First-principles data

4H-SiC in P63mc, interstitial H next to interstitial H, in its lowest form at each charge by r²SCAN (remark: the pair may not be bound; not checked against measurements) -> relaxation volume ΔV_rel of the -2 charge state, Fermi energy at the valence band edge 5.6 Å^3, charge-state -2 relaxation volume, Fermi level pinned to the conduction band edge 4.9 Å^3, ∂E^f/∂ε_biax, (001) plane, tensile ε > 0, q = -2, EF = VBM -49 meV/%, dE_f/dε for uniaxial stress ∥ [100] (ε > 0 in tension, q = -2, EF = E_VBM, min. over orientations) -25 meV/%, max. dE_f/dε over orientations (uniaxial stress ∥ [100], tensile ε > 0, q = -2, EF = E_VBM) -14 meV/%
silicon, N-C pair (N_{Si}–C_{Si}), in its lowest form at each charge by r²SCAN -> V_rel (q = 0) -35.6 Å^3, slope of the defect formation energy versus biaxial strain in the (001) plane (tensile positive) for charge state 0 272 meV/%, minimum ∂E_form/∂ε over orientations, uniaxial tension along [110] with lateral relaxation, charge state 0 34 meV/%, strain sensitivity of the defect formation energy under [110] uniaxial tensile stress, signed maximum over orientations (q = 0) 222 meV/%
rhombohedral LaAlO3 in R-3c, interstitial H next to interstitial H, in its lowest form at each charge by r²SCAN (remark: rough, as the host's stress is far from linear; not checked against measurements) -> relaxation volume ΔV_rel of the +2 charge state, Fermi energy at the valence band edge 8.2 Å^3, charge-state +2 relaxation volume, Fermi level pinned to the conduction band edge 6.3 Å^3, ∂E^f/∂ε_biax, (001) plane, tensile ε > 0, q = +2, EF = VBM -167 meV/%, dE_f/dε for uniaxial stress ∥ [100] (ε > 0 in tension, q = +2, EF = E_VBM, min. over orientations) -100 meV/%, max. dE_f/dε over orientations (uniaxial stress ∥ [100], tensile ε > 0, q = +2, EF = E_VBM) 68 meV/%
nickel monoaluminide in Pm-3m, off-center F on Al's site by r²SCAN -> relaxation volume in a 216-site supercell 3.5 Å^3, separation between the defect atom and its nearest Al neighbour 1.79 angstrom, off-centre displacement of the F defect atom from its site 1.12 angstrom, Bader net charge of the fluorine atom forming the defect -0.90 e
alpha-aluminum oxide in R-3c, Ga dopant on an Al site, in its lowest form at each charge by DD-r2SCAN (remark: not checked against measurements) -> relaxation volume ΔV_rel of the +1 charge state, Fermi energy at the valence band edge 4.6 Å^3, charge-state +1 relaxation volume, Fermi level pinned to the conduction band edge 12.6 Å^3
dinickel silicide in Pnma, Hᵢ diffusion, at the highest saddle for diffusion along [010], H next to 2 Ni and 1 Si by r²SCAN (remark: rough, from a coarse k-mesh) -> defect relaxation volume 3.8 Å^3
CsCl-type ruthenium aluminide, Fe dopant on an Al site by r²SCAN (remark: not checked against measurements) -> defect relaxation volume -1.0 Å^3, on-site magnetic moment of the solute 2.8 μB, difference in total spin moment between the defective and perfect supercells, M(defect) − M(perfect) 3.2 μB, slope of the defect formation energy versus biaxial strain in the (001) plane (tensile positive) 15 meV/%, formation energy change per unit tensile strain under [100] uniaxial stress 5 meV/%
zinc-blende ZnSe in F-43m, interstitial H next to interstitial H, in its lowest form at each charge by r²SCAN (remark: the pair may not be bound; not checked against measurements) -> relaxation volume ΔV_rel of the +2 charge state, Fermi energy at the valence band edge 32.5 Å^3, charge-state +2 relaxation volume, Fermi level pinned to the conduction band edge 53.5 Å^3, minimum dE_f/dε over defect orientations for biaxial tensile strain in the (001) plane, q = +2, EF at the VBM -119 meV/%, (dE_f/dε_∥)_max over orientations, (001) biaxial strain, tension positive, q = +2, EF = E_VBM -92 meV/%, dE_f/dε for uniaxial stress ∥ [110] (ε > 0 in tension, q = +2, EF = E_VBM, min. over orientations) -77 meV/%, max. dE_f/dε over orientations (uniaxial stress ∥ [110], tensile ε > 0, q = +2, EF = E_VBM) -42 meV/%
cobalt monosilicide in P2₁3, off-center C on Co's site by r²SCAN -> relaxation volume in a 216-site supercell 1.3 Å^3, separation between the defect atom and its nearest Co neighbour 1.88 angstrom, off-centre displacement of the C defect atom from its site 1.09 angstrom, Bader net charge of the carbon atom forming the defect -2.06 e
aluminum nitride, O-Mg pair (O_{N}–Mg_{Al}), in its lowest form at each charge by HSEsol (remark: not checked against measurements) -> relaxation volume ΔV_rel of the +1 charge state, Fermi energy at the valence band edge 3.6 Å^3, charge-state +1 relaxation volume, Fermi level pinned to the conduction band edge 10.5 Å^3, ∂E^f/∂ε_biax, (001) plane, tensile ε > 0, q = +1, EF = VBM -44 meV/%, dE_f/dε for uniaxial stress ∥ [100] (ε > 0 in tension, q = +1, EF = E_VBM, min. over orientations) -17 meV/%, max. dE_f/dε over orientations (uniaxial stress ∥ [100], tensile ε > 0, q = +1, EF = E_VBM) -12 meV/%
W in Im-3m, Ir on W's site by r²SCAN -> relaxation volume in a 216-site supercell -1.3 Å^3, separation between the defect atom and its nearest W neighbour 2.77 angstrom, Bader net charge of the iridium atom forming the defect -1.32 e
boron nitride in F-43m, Co at an interstitial site, in the lowest form on its migration path by r²SCAN (remark: a rival form or path lies close; not checked against measurements) -> V_rel (q = 0) 16.5 Å^3
gallium nitride, Zr dopant on a Ga site, in its lowest form at each charge by HSE (remark: not checked against measurements) -> relaxation volume ΔV_rel of the +1 charge state, Fermi energy at the valence band edge 7.8 Å^3, charge-state +1 relaxation volume, Fermi level pinned to the conduction band edge 13.9 Å^3, ∂E^f/∂ε_biax, (001) plane, tensile ε > 0, q = +1, EF = VBM -208 meV/%, slope of defect formation energy vs. tensile strain, uniaxial stress along [100], charge +1, Fermi level at the valence band edge -71 meV/%
C54 titanium disilicide in Fddd, Cd dopant on a Ti site by RPBE (remark: not checked against measurements) -> defect relaxation volume 9.6 Å^3, slope of the defect formation energy versus biaxial strain in the (001) plane (tensile positive) -109 meV/%, formation energy change per unit tensile strain under [100] uniaxial stress -20 meV/%
ordered Hf₀.₅Zr₀.₅O₂ in Pc, vacancy-C pair (V_{O}–C_{O}), an ordered alloy, in its lowest form at each charge by HSE (remark: not checked against measurements) -> relaxation volume ΔV_rel of the -2 charge state, Fermi energy at the valence band edge 5.8 Å^3, charge-state -2 relaxation volume, Fermi level pinned to the conduction band edge 2.3 Å^3, ∂E^f/∂ε_biax, (001) plane, tensile ε > 0, q = -2, EF = VBM -134 meV/%, slope of defect formation energy vs. tensile strain, uniaxial stress along [100], charge -2, Fermi level at the valence band edge 11 meV/%
monoclinic hafnia in P2₁/c, S dopant on an O site, in its lowest form at each charge by r²SCAN (remark: not checked against measurements) -> V_rel (q = 0) 3.3 Å^3, slope of the defect formation energy versus biaxial strain in the (001) plane (tensile positive) for charge state 0 -278 meV/%, ∂E_form/∂ε for [100] uniaxial loading with free lateral relaxation, tensile strain positive, charge 0 -9 meV/%